Computed values

We ran r2SCAN on Sc3ZrZn4 [P4/mmm] and found that its mean atomic volume is 18.4 Å3/atom.
When CaLa3Ag2 [Pmc2_1, orthorhombic] is calculated with r2SCAN, the ρλ along the worst axis is 42.2 ×10⁻¹⁶ Ω m².
We ran r2SCAN on MnAsS [P2_1/c, monoclinic] and found that its As quadrupolar coupling constant CQ (absolute value) is 235 MHz, its highest-frequency As NQR line is 118 MHz, its EFG Vzz (S) is 10.8 ×10²¹ V/m², its S quadrupolar asymmetry parameter ηQ is 0.19, its S quadrupolar coupling constant CQ (absolute value) is 18.1 MHz and its highest-frequency S NQR line is 9.11 MHz.
When ScHf2Zn6 [P6/mmm, hexagonal] is calculated with r2SCAN, the avg. Bader charge (Sc) is 1.51 e, the avg. Bader charge (Hf) is 1.35 e and the avg. Bader charge (Zn) is -0.70 e.
We ran r2SCAN on HfTiMo [Amm2, orthorhombic] and found that its Hf 5d partial density of states at the Fermi level per eV per Hf atom is 1.21, its Ti 3d partial density of states at the Fermi level per eV per Ti atom is 1.28 and its Mo 4d partial density of states at the Fermi level per eV per Mo atom is 0.56.
When Cs2RbLaF6 [P21/c] is calculated with HSE06, the calculated E_gap is 8.15 eV.
When LaY3Te4 [Cmmm, orthorhombic] is calculated with r²SCAN+rVV10, the stiffness coefficient c44 is 9.8 GPa, the stiffness coefficient c55 is 76.1 GPa and the stiffness coefficient c66 is 8.7 GPa.
When Ba2B4Se13 [P2_1/c, monoclinic] is calculated with r2SCAN, the conduction-band effective mass is 1.40 m₀.
We ran r2SCAN on HfZr3Cu4 [Cm, monoclinic] and found that its Hf 5d PDOS per atom integrated over occupied states is 3.2, its barycentre of the filled part of the Hf 5d band referenced to the Fermi energy is -2.01 eV, its Zr 4d PDOS per atom integrated over occupied states is 3.2, its barycentre of the filled part of the Zr 4d band referenced to the Fermi energy is -1.87 eV, its Cu 3d PDOS per atom integrated over occupied states is 9.6 and its barycentre of the filled part of the Cu 3d band referenced to the Fermi energy is -3.66 eV.
We ran r2SCAN on Ca3Au4Sn [R-3m] and found that its CIELAB lightness L* is 85, its CIELAB a* (+ red, − green) is -3, its b* is 4 and its CIELAB chroma is 4.
When HfRuIrIn [F-43m, cubic] is calculated with r2SCAN, the CIELAB lightness L* is 75, the CIELAB a* (+ red, − green) is 6, the b* is 6 and the CIELAB chroma is 9.
When Nb2Mn3Pt [P6_3/mmc, hexagonal] is calculated with r2SCAN, the Mn quadrupolar coupling constant CQ (absolute value) is 17.6 MHz and the highest-frequency Mn NQR line is 5.25 MHz.